First-principles data

Within r²SCAN, Bi2 Cu1 K5 (space group R-3m, rhombohedral) is found to have a cell volume per atom of 37.6 Å^3/atom. O6 Pb1 Sn1 Ti2 (space group Amm2, orthorhombic) (-1% uniaxial strain along [100]) was studied in r²SCAN, where its cell volume per atom equals 13.4 Å^3/atom.